Simulation summary

At the r2SCAN meta-GGA level, the (0001) surface of ZnO (zinc oxide) [P6$_3$mc, no. 186] (stepped wurtzite slab, thickness 20.9 Å, in-plane cell 6.48 × 6.48 Å with 60° between the cell vectors, top Zn atom on one of its faces) (remark: may depend on the slab's thickness) shows a Bader partial charge Q$_B$ (min. of 2 distinct values) of 1.20 e, a Bader charge (higher of 2 distinct values) of 1.22 e, a shorter of the 2 distinct Zn–O nearest-neighbour distances of 1.866 angstrom and a distance from zinc to the closest oxygen atom (greater of 2 distinct values) of 1.953 angstrom.
At the r2SCAN on HSE06 geometries level, Au on Si's site next to In on Si's site in diamond cubic Si [Fd-3m] (charge 0, spin 1, about C3v symmetry, nucleus: Si with 3 Si at 2.33 to 2.35 Å and 1 In at 2.54 Å, 4.26 Å from the atom with the most spin, mean of 3 alike) (remark: the ground state is unsure; the isotropic part lacks core polarization) shows a ²⁹Si isotropic hyperfine coupling constant of -7.59 MHz and an anisotropic ²⁹Si hyperfine constant b (A∥ = a + 2b) of -2.91 MHz.
At the r2SCAN meta-GGA level, the complex formed by substitutional F on the O site and substitutional Hf on the Al site in θ-alumina [C2/m, no. 12] (ground-state structure at each charge state q) (remark: not checked against measurements) shows an algebraically smallest eigenvalue of P$_{ij}$, the elastic dipole tensor, in the -2 charge state with E$_F$ at the valence-band edge (positive if the crystal expands) of 16.3 eV, an intermediate principal value of the force dipole tensor (elastic dipole, positive for dilation of the crystal) in the -2 charge state, E$_F$ at the valence band top of 23.8 eV and a largest principal value of the elastic dipole tensor in charge state -2 with the Fermi level at the VBM (positive for lattice expansion) of 25.8 eV.
At the ωB97M-V//ωB97X-D3(BJ) level, the gas-phase formation of SiH$_3$F and AlH$_2$F from SiH$_2$F$_2$ and AlH$_3$ via ligand exchange shows a transmission coefficient κ (Eckart tunneling, highest TS, 100 °C) of 1, a transmission coefficient κ (Eckart tunneling, highest TS, 200 °C) of 1, a transmission coefficient κ (Eckart tunneling, highest TS, 300 °C) of 1 and a transmission coefficient κ (Eckart tunneling, highest TS, 400 °C) of 1.